Computed values

B3LYP run on GaAl3P3Sb in R3m, As_{P} defect, As doping level: 8.33% finished: calculated max. energy gap near E_F = 1.815 eV, calculated energy gap between occupied and unoccupied states = 1.815 eV